1. SnCdS$_{2}$, isolated sheet, using the SnCdSe$_{2}$ cell parameters: GGA-PBEsol electron effective mass 0.38 electron masses
2. monoclinic Ba$_{4}$InNbO$_{8}$ (C2/m), under biaxial strain of +3% in the (100) plane, other dimensions fixed: r²SCAN (remark: doubtful) electron effective mass 2.08 electron masses
3. 3C-carborundum, +0.75% strain applied along the [110] axis: r²SCAN (remark: doubtful: the result may have an error that comes from the set-up or the analysis) electron effective mass 0.30 electron masses; vs measured: unstrained SiC (3C, F-43m): electron mass 0.32 m_e (conductivity)
4. monoclinic In$_{2}$Al$_{3}$B$_{3}$N$_{8}$ (Pm): LAK electron effective mass 0.35 electron masses
5. monoclinic GeZrO$_{4}$ (Pc): GGA-PBEsol electron effective mass 0.94 electron masses
6. Janus SnSSe: r2SCAN+rVV10 electron effective mass 0.37 electron masses
7. orthorhombic CaHgF$_{4}$ (Cmmm): PBE+D3(BJ) electron effective mass 0.60 electron masses
8. orthorhombic strontium selenogallate (SrGa$_{2}$Se$_{4}$) (Cccm), -1.2% (010) biaxial strain: GGA-PBEsol electron effective mass 0.32 electron masses
9. BaBF4I (F-43m): GGA-PBE (remark: doubtful) electron effective mass 0.42 electron masses
10. smithsonite (zinc(II) carbonate), +1% (0001) biaxial strain: GGA-PBEsol electron effective mass 0.66 electron masses
11. hexagonal WMoTe$_{4}$ (P$\bar{6}$m2), +4.5% (0001) biaxial strain: GLLB-SC electron effective mass 0.65 electron masses
12. tetragonal Ba$_{2}$ZrSnO$_{6}$ (P4/mmm): GGA-PBEsol electron effective mass 0.31 electron masses